{"compound": "Cu", "space_group": "Fm-3m, #225", "system": "cleavage fracture on a (111) plane decorated with Ru_Cu substitutional defects, 18.09 Ru atoms/nm² (1 per primitive in-plane cell), charge-neutral supercell, cleaved between atomic layers 2.06 Å apart", "method": "r2SCAN+rVV10 on r2SCAN geometries", "remark": "not checked against measurements", "change in the work of rigid separation from the pure host value, per ruthenium atom [eV]": 0.21, "rigid-block cohesive strength estimated at the separation of maximum traction in r2SCAN [GPa]": 29.6, "relative shift of the maximum traction from the pure-crystal value, estimated at the opening of maximum traction in r2SCAN [%]": 23.0}